Calculations on the S–vacancy pair (SSi–VSi) in diamond cubic elemental silicon in Fd-3m (charge +1, spin 1/2, about Cs symmetry, nucleus: Si with 3 Si at 2.36 to 2.48 Å, 3.66 Å from the atom with the most spin, mean of 2 alike) with r2SCAN on HSE06 geometries yield a net spin on the atom (in its Voronoi cell) of 0.029 electrons.